Simulation summary

Formula; Symmetry; System; expt.; Method; Result
ScNiSn; F-43m; -; -; PBEsol; energy of formation -0.66 eV/atom
V2Nb3N5; P-6m2; -; -; HSE06; density of states within about 0.2 eV of the Fermi level 0.041 states/eV per atom
HfWB2; Amm2; -; -; PBEsol; phonon-limited resistivity at 300 K 15.9 μΩ cm
AuPd4In; P3m1; at the lattice parameters of AuAg4In; -; PBEsol; "Drude plasma energy (mean over directions) 4.366 eV; Drude plasma energy (in the basal plane) 4.527 eV; Drude plasma energy (along c) 4.026 eV; resistivity times mean free path, ρλ (mean over directions) 11.43 10⁻¹⁶ Ω m²; resistivity times mean free path, ρλ (in the basal plane) 9.602 10⁻¹⁶ Ω m²; resistivity times mean free path, ρλ (along c) 18.43 10⁻¹⁶ Ω m²"
HfSnS4; P-3m1; superlattice period 1 + 1; -; rVV10; volume 23.2 Å³/atom
Ta2MoPd; P4/mmm; -; -; HSE06; "elastic constant C13 162.9 GPa; elastic constant C33 315.1 GPa; elastic constant C44 74.73 GPa; Poisson's ratio (Hill average) 0.348; longitudinal speed of sound in a polycrystal 4.822 km/s; transverse speed of sound in a polycrystal 2.329 km/s"
Si4GeC3; P-43m; under biaxial strain of -0.8% in the (001) plane; -; HSE06; computed band gap 0.00 eV
barium thiosilicate (Ba2SiS4); Ama2; at the lattice parameters of Sr2SiS4; -; TASK; computed smallest direct gap 4.601 eV
Sr3Ag2PdZn3Ga3; Cm; -; -; PET-MAD-S 1.6 (machine-learned potential); volume 23.4 Å³/atom
As4SOSe4; Cm; -; -; r2SCAN+D3(BJ); volume 23.1 Å³/atom
aluminum monotelluride (AlTe); R-3m; -; -; HSE06+D3(BJ); computed smallest direct gap 2.256 eV
zinc-blende indium antimonide; F-43m; under biaxial strain of +4.5% in the (111) plane; "unstrained InSb (F-43m): thermal conductivity = 0.165 W/(cm K) (298 K); unstrained InSb (zincblende, F-43m): thermal conductivity = 18 W/(m K) (298 K)"; PBEsol; "lowest optical phonon at the zone centre (negative if imaginary) 154.3 cm⁻¹; mean lattice thermal conductivity at 300 K 10.14 W/(m K); lattice thermal conductivity across the c axis at 300 K 9.989 W/(m K); lattice thermal conductivity along the c axis at 300 K 10.46 W/(m K); mean lattice thermal conductivity at 300 K with a single isotope of each element 10.19 W/(m K)"
Re5Ga; Cmmm; -; -; WC; density of states within about 0.2 eV of the Fermi level 0.954 states/eV per atom
In5N3Sb2; R-3m; at the lattice parameters of In5N3As2; -; HSE06; density of states within about 0.2 eV of the Fermi level 0.217 states/eV per atom
titanium monosulfide (TiS); P63/mmc; -; -; AM05; "density of states within about 0.2 eV of the Fermi level 0.647 states/eV per atom; mean Fermi velocity 2.675 10⁵ m/s"
LaLu3S8; P1; -; -; r2SCAN; mean electron mass 0.46 m_e